DFT results

When CHCNH2 on the (101) face of Al/Cu-terminated θ-CuAl2 is calculated with r²SCAN+rVV10//rev-vdW-DF2 (remark: the same calculation in rev-vdW-DF2 missed its lab check on binding energies), the harmonic Gibbs free energy of adsorption at 10 Pa and 200 °C is -1.36 eV, the harmonic Gibbs free energy of adsorption at 10 Pa and 300 °C is -1.08 eV and the harmonic Gibbs free energy of adsorption at 10 Pa and 400 °C is -0.80 eV.
When a Cl atom (in Cl4Mo; bonded to Mo, and to 2 Cu of the surface; one of 2 alike) of the adsorbed product of the step MoCl5 → MoCl4* + Cl* on clean Cu(110) surface (θ = 0.93 nm⁻²) is calculated with PBEsol ΔSCF on r²SCAN+rVV10 geometries (remark: not checked against measurements; the product may have lower forms), the BE(Cl 2p3/2) + Φ(adsorbate-free surface) − BE(Cl 2p3/2, Cl bonded to H in HCl gas) is -3.93 eV.
When the recoil ejection of Hf from the surface of hydroxylated monoclinic HfO2(001), with 7.6 bridging OH per nm², then modified (OH replaced by F: 5.7 per nm²) (surface-normal outward recoil, Hf with 4 Hf-O / 2 Hf-F bonds to the surface, 1.16 Å below the topmost atom, lateral cell 1.06 nm², 0 K) is calculated with r²SCAN (remark: not checked against measurements), the frozen-geometry removal energy E_rem of neutral Hf is 25.40 eV.
We ran HSE06//r²SCAN+rVV10 on the reaction HCl(g) → Cl(surface) + 1/2 H2(g) on Ge(111) bearing one Cl per top Ge atom, following adsorption of 4.8 Cl per nm² (surface area of 1.25 nm² per cell) (remark: r2SCAN+rVV10 missed its lab check on metals; a rebuilt layer, which a real surface needn't reach) and found that its mean energy of reaction for building up this coverage from zero is 0.10 eV.
We ran HSE06 on r²SCAN geometries on an In atom (neighbours O at 2.03, 2.04, 2.06 and 2.11 Å; nearest metal In at 3.24 Å; 2.44 Å from the defect) at an O vacancy (charge +2; the missing O was bonded to 1 In and 2 Ga; nearest metals In at 2.4 Å, Ga at 2.9 Å, In at 3.3 Å, Ga at 3.4 Å and Ga at 3.5 Å) in In-Ga-O in the amorphous phase (In:Ga at. ratio 1:1) (remark: such values missed their lab check, which had only other elements; a learned potential made the glass; includes a lasting rearrangement of the glass) and found that its ¹¹⁵In nuclear quadrupole coupling constant (C_Q) is -317 MHz and its EFG asymmetry parameter η is 0.31.
We ran r²SCAN on vacancy-assisted palladium migration in TaB2 (P6/mmm, No. 191) (Ta-site substitutional–vacancy pair, vacancy also on the Ta site) and found that its Bader charge on Pd at the saddle point is -0.27 e, its local magnetic moment on Pd in the transition state is 0 μ_B, its relaxation volume ΔV_rel at the transition state is 5.4 Å^3, its d_min(Pd-B) at the TS is 2.13 Å and its d_min(Pd-Ta) at the TS is 2.66 Å.
We ran HSE on interstitial B in Ga7AlAs8 (F-43m) (an ordered alloy, with the pure elements as reservoirs) (remark: a lower state may be missing; not checked against measurements) and found that its defect formation enthalpy with the Fermi energy at midgap is 4.05 eV, its stable charge state q at midgap EF is 1 e, its formation energy in the +1 charge state with the Fermi level at the valence band maximum is 3.31 eV and its formation energy in the -1 charge state with the Fermi level at the valence band maximum is 5.59 eV.
When a pair made of oxygen substituting for sulfur and selenium substituting for sulfur in molybdenite (MoS2) (P63/mmc, No. 194) (2H polytype, at the measured lattice, charge 0, C1 symmetry, atom: the defect's O, with 3 Mo as neighbours) is calculated with r²SCAN, the on-site IFC along the stiffest principal axis (rest of the lattice fixed) is 16.1 eV/Å², the on-site IFC (intermediate axis, other atoms fixed) is 13.2 eV/Å² and the minimum principal value of the onsite force-constant tensor Φii (all other atoms clamped) is 12.6 eV/Å².